Simulation summary

formula	symmetry	system	functional	remark	surface energy [J/m²]
SnGeO4(110) slab	I41md	slab thickness = 9.4 Å	MACE-MPA-0+D3(BJ) (machine-learned potential)	-	1.26
In3PAsSb(100) slab	Imm2	slab thickness = 10.9 Å	LAK	doubtful: it includes the strain energy of another functional's geometry	0.54
Pb3Sn(0001) slab	P63/mmc	slab thickness = 14.1 Å	CHGNet 0.3.0 (machine-learned potential)	-	0.17
antifluorite Li2S(111) slab	Fm-3m	slab thickness = 6.6 Å	PW91	doubtful: it includes the strain energy of another functional's geometry	0.34